First-principles data

[DFT-r2SCAN] Ba2Cu3O5 (space group Cmmm, No. 65): single-axis rms displacement u_rms (Ba, 0 K) = 0.036 Å, single-axis rms displacement u_rms (Cu, 0 K) = 0.040 Å, single-axis rms displacement u_rms (O, 0 K) = 0.061 Å
[DFT-r2SCAN] CoPd2 (space group I4/mmm, No. 139): wavenumber shift per unit pressure of the highest-lying mode = 2.9 cm-1/GPa, Grüneisen parameter γ_i of the highest-wavenumber mode = 2.06, lowest Grüneisen parameter among modes from 50 cm-1 upward = 2.06, B_0 = 174 GPa
[DFT-r2SCAN] pyrochlore erbium stannate: Er-projected mean phonon frequency = 117 cm-1, Sn-projected mean phonon frequency = 226 cm-1, O-projected mean phonon frequency = 444 cm-1
[r2SCAN+rVV10] Ba3BiO3Cl3 (space group Pnma), at 300 K: lattice thermal conductivity along the a axis within a single 100 nm grain = 0.90 W/mK, κ_L ∥ b (within one 100 nm grain) = 1.0 W/mK, phonon thermal conductivity in the c direction inside one 100 nm grain = 0.43 W/mK
[DFT-r2SCAN] Pr3OsO7 (space group Cmcm): volume per atom = 14.3 Å^3/atom
[r2SCAN+U] spinel CdFe2O4 (space group Fd-3m): E_f = -1.58 eV/atom; vs measured: formation enthalpy -1069.8 kJ/mol
[HSE06 + spin-orbit coupling] NaBaP (space group P-62m, No. 189), n-type conduction: absolute Seebeck coefficient S(T = 300 K) at doping level N = 1e+18 cm⁻³ = -373 uV/K, absolute Seebeck coefficient S(T = 300 K) at doping level N = 1e+19 cm⁻³ = -188 uV/K, absolute Seebeck coefficient S(T = 300 K) at doping level N = 1e+20 cm⁻³ = -65 uV/K
[HSE06 + spin-orbit coupling] SbB3O6 (space group C2, No. 5), hole carriers: max. power factor/τ (T = 300 K) = 9.1 ×10¹⁰ W/(m K² s), max. power factor/τ (T = 600 K) = 19 ×10¹⁰ W/(m K² s), max. power factor/τ (T = 900 K) = 27 ×10¹⁰ W/(m K² s)
[DFT-r2SCAN] strontium zinc tungstate (space group P21/c, No. 14), T/K = 600: median mean free path (MFP) of heat-conducting phonons = 3.0 nm, median velocity of the phonons responsible for heat conduction = 2.4 km s⁻¹, median lifetime of heat-carrying phonons = 1.4 ps
[r2SCAN+rVV10] β-gallium monosulfide (space group P63/mmc, No. 194): single-axis rms displacement u_rms (Ga, 0 K) = 0.044 Å, single-axis rms displacement u_rms (S, 0 K) = 0.050 Å
[r2SCAN+rVV10] Ca2SnBr6 (space group P-31m, No. 162), T/K = 300: ω at 50% κ_ph accumulation = 32 cm-1, ω at 90% κ_ph accumulation = 78 cm-1
[DFT-r2SCAN] PbAs2O6 (space group P-31m, No. 162), T/K = 300: median mean free path (MFP) of heat-conducting phonons = 13 nm, median velocity of the phonons responsible for heat conduction = 3.0 km s⁻¹, median lifetime of heat-carrying phonons = 3.3 ps